First-principles data

Li<sub>2</sub>Pt<sub>3</sub>B (space group P4<sub>3</sub>32, cubic) by r²SCAN -> absolute value of eQV_zz/h at the boron nucleus 0.748 MHz, highest-frequency B NQR line 0.374 MHz
Sr<sub>3</sub>Cu (space group P6<sub>3</sub>/mcm, hexagonal) by r2SCAN+rVV10 -> Cu 3d orbital occupancy per atom 9.9, occupied Cu 3d band center relative to the Fermi level -3.10 eV